{"formula": "SiO2(101) (α-cristobalite, 4.9 single silanols/nm²)", "case": "band of the Hf-O stretch of OH bonded to Hf (the higher in wavenumber of 2 such; one mode per cell) at the reacting site after the step O-HfCl2(OH)* + H2O → O-HfCl(OH)2* + HCl (earlier: HfCl4 binds at O-H and loses Cl as HCl, then H2O replaces the grafted group's Cl with OH, releasing HCl), in-plane cell area of 1.6 nm²", "xc": "r2SCAN+rVV10", "remark": "not checked against measurements; the product may have lower forms; less sure, as it couples to atoms that were held", "out-of-plane IR intensity per cell [km/mol]": 78}